Calculated properties

Compound & Space group & Case & Method & Remark & Result \\
\hline
RuIr$_3$ & Pm$\bar{3}$m, no. 221 & - & r2SCAN & - & a 3.828 angstrom; ρ$_{calc}$ 20.07 g/cm^3; nearest-neighbor distance averaged over all atoms 2.707 angstrom; smallest interatomic separation 2.707 angstrom \\
Pd$_9$NiIn$_2$ & P4/mmm, no. 123 & - & r2SCAN & - & D(E) averaged from about 0.4 eV below to about 0.4 eV above E$_F$ 0.850 states/eV per atom \\
chalcopyrite MgSiAs$_2$ & - & vanadium-on-Mg substitution, site fraction 1/10 & LDA & - & total magnetic moment per cell 3.001 μB; highest spin magnetic moment among all atomic sites 2.294 μB \\
OsRuP$_4$ & P2/m, no. 10 & Co-on-Ru substitution (Co$_{Ru}$), site fraction 1/8 & rMS-RPBEl & doubtful: it includes the strain energy of another functional's geometry & energy of substitution 0.6 eV \\
NaHSe & Ama2, no. 40 & - & PET-OMAD-S (machine-learned potential) & - & Hill shear modulus 4.51 GPa; Hill-averaged Young's modulus 11.99 GPa; Hill-averaged Poisson ratio 0.330; longitudinal sound velocity v$_l$ (polycrystalline) 2.531 km s⁻¹; shear sound speed (polycrystalline) 1.275 km s⁻¹; θ$_D$ from elastic constants 155.4 K \\
Hf$_2$TaGe$_2$ & P4/mbm, no. 127 & (101)-oriented surface, 9.8 Å thick layer & GAM & - & work function 3.7 eV \\
La3IrPt2 & C2/m & Pd substituting for Pt (site 2 of 2), 1 in 12 & r2SCAN+SOC & doubtful: it includes the strain energy of another functional's geometry & energy of substitution 0.7 eV \\
CN & Pnnm, no. 58 & (010)-oriented surface, 15.8 Å thick layer & LDA & doubtful & work function 4.6 eV \\
BaZnGe$_3$ & I4mm, no. 107 & Au-on-Zn substitution (Au$_{Zn}$), site fraction 1/5 & PET-OMAD-S (machine-learned potential) & - & energy of substitution -0.7 eV \\
SrGa$_2$Al$_6$ & P4/mmm, no. 123 & neutral Al vacancy defect (Vac$_{Al}$) (site 3 of 3), supercell size: 36 atoms, reference: pure elements & PBEsol & doubtful & energy of formation 0.9 eV \\
Cu$_3$PSe$_4$ & Pmn2$_1$, no. 31 & Fe-on-Cu substitution (Fe$_{Cu}$) (site 2 of 2), site fraction 1/12 & r2SCAN+rVV10 & - & total magnetic moment per cell 3.01 μB; highest spin magnetic moment among all atomic sites 2.984 μB \\
Zr3NbAl12 & P4mm & Zn substituting for Al (site 2 of 8), 1 in 24 & HSE06 & - & D(E) averaged from about 0.4 eV below to about 0.4 eV above E$_F$ 0.231 states/eV per atom \\